DFT results

With transition-state theory on RPBE//r2SCAN+rVV10, we obtain for the reaction H* + H* → H2(g) (recombinative desorption) at an adatom and the nearest rest atom (Si-H and Si-H) on otherwise clean Si(111)-2×2 with adatoms (1.54 nm² cell) (remark: r2SCAN+rVV10 missed its lab check on barriers) a log10 of k in 1/s for the activated step at a temperature of 400 °C of -2.4, a log10 of k in 1/s for the activated step at a temperature of 600 °C of 1.3, a log10 of k in 1/s for the activated step at a temperature of 800 °C of 3.6 and a log10 of k in 1/s for the activated step at a temperature of 1000 °C of 5.2.
Calculations on the reaction N (adatom) + Si (top layer) → N (top layer) + Si (adatom) (an adatom's exchange into the top layer) on bare Si(001)-(2×1) surface, biaxial strain −3.0% (surface supercell of 2.22 nm²) with transition-state theory on r2SCAN+rVV10 (remark: not checked against measurements) yield a log10 of k in 1/s for the activated step at a temperature of 400 °C of 5.5, a log10 of k in 1/s for the activated step at a temperature of 600 °C of 7.2, a log10 of k in 1/s for the activated step at a temperature of 800 °C of 8.3 and a log10 of k in 1/s for the activated step at a temperature of 1000 °C of 9.0.
Calculations on the reaction O-Mo(NtBu)2(NMe2)* → O-Mo(NtBu)(NMe2)(NH)* + Me2C=CH2 (alkene elimination; following O-H* + Mo(NtBu)2(NMe2)2 → O-Mo(NtBu)2(NMe2)* + HNMe2; the grafted Mo is bonded to one O of the surface) on α-cristobalite SiO₂(101) terminated by 4.9 non-geminal single silanol groups per nm² (surface supercell of 1.63 nm²) with transition-state theory on RPBE//r2SCAN+rVV10 (remark: not checked against measurements; a lower path may exist) yield a log₁₀ of the first-order rate constant for crossing the barrier from an intermediate, in s⁻¹, at 100 °C of -17.0, a log₁₀ of the first-order rate constant for crossing the barrier from an intermediate, in s⁻¹, at 200 °C of -10.5, a log₁₀ of the first-order rate constant for crossing the barrier from an intermediate, in s⁻¹, at 300 °C of -6.3 and a log₁₀ of the first-order rate constant for crossing the barrier from an intermediate, in s⁻¹, at 400 °C of -3.2.
Calculations on the etch step (*Ge)(*GeH)(*Si)SiH + H2O(g) + H2O(g) → (*Ge)(*GeH)(*Si)Si(OH) + H2(g) + H2O(g) (H2O replacing H, with a second H2O as the proton's relay) on Si₀.₅Ge₀.₅(100) (2×1) reconstruction with one H on each atom of the dimers (site with one Si atom initially bonded to one H (1.49 Å), one Si (2.36 Å) and two Ge (2.40, 2.45 Å), 1.22 nm² surface cell) with transition-state theory on ωB97M-V//r2SCAN+rVV10 with a CCSD(T) cluster correction (remark: r2SCAN+rVV10 missed its lab check on barriers; one random arrangement of the alloy) yield a log10 k_ads→TS (s⁻¹) at 25 °C, adsorbed state as reactant of -13.6, a log10 k_ads→TS (s⁻¹) at 250 °C, adsorbed state as reactant of -3.5 and a log10 k_ads→TS (s⁻¹) at 600 °C, adsorbed state as reactant of 1.7.
With transition-state theory on rev-vdW-DF2//r2SCAN+rVV10, we obtain for the ligand transfer F* + Al(CH3)3 → CH3* + AlF(CH3)2, which hands CH3 to a top Al atom (originally bonded to 2 O and 2 F) on F-terminated α-Al₂O₃(0001) (10.2 F/nm²) (cell area 1.37 nm²) (remark: r2SCAN+rVV10 missed its lab check on barriers; a higher saddle may lie on the way; the products lie above the transition state; the saddle may be that of another motion; the starting site has a lower form) a log10 k_ads→TS (s⁻¹) at 150 °C, adsorbed state as reactant of 11.6, a log10 k_ads→TS (s⁻¹) at 250 °C, adsorbed state as reactant of 11.8 and a log10 k_ads→TS (s⁻¹) at 350 °C, adsorbed state as reactant of 12.0.
With transition-state theory on ωB97M-V//r2SCAN+rVV10, we obtain for the reaction N-H* + InMe3 → N-InMe2* + CH4 (first ligand exchange) on β-Si₃N₄(0001) surface with 6.0 NH₂/nm² and 6.0 NH/nm² (surface supercell of 1.50 nm²) (remark: r2SCAN+rVV10 missed its lab check on barriers) a log10 k_ads→TS (k in s⁻¹) at 300 °C of 0.4 and a log10 k_ads→TS (k in s⁻¹) at 400 °C of 2.3.
With transition-state theory on HSE06-D3(BJ)//r2SCAN+rVV10, we obtain for the reaction NH3(g) → NH2* + H* (dissociative adsorption; NH2 goes to the Ga atom and H to the N atom) at two bonded surface atoms (bare Ga and bare N) on bare (101̄0) face of GaN with +3.0% strain parallel to the surface (surface supercell of 1.40 nm²) (remark: r2SCAN+rVV10 missed its lab check on barriers) a log10 k_ads→TS (k in s⁻¹) at 700 °C of 9.8, a log10 k_ads→TS (k in s⁻¹) at 900 °C of 10.4 and a log10 k_ads→TS (k in s⁻¹) at 1100 °C of 10.8.
With transition-state theory on ωB97M-V//r2SCAN+rVV10, we obtain for the reaction PH2* → PH* + H* (decomposition of an adsorbed fragment; the group's H moves to a surface C atom that is two bonds from its site) at two neighbouring atoms of a step's edge (C-PH2 and bare C) on otherwise H-covered 4H-SiC(0001) with bilayer steps (2.62 nm² cell) (remark: r2SCAN+rVV10 missed its lab check on barriers) a log10 of the rate constant in s⁻¹ from the start of the path at 1100 °C of 10.5, a log10 of the rate constant in s⁻¹ from the start of the path at 1350 °C of 10.9 and a log10 of the rate constant in s⁻¹ from the start of the path at 1600 °C of 11.2.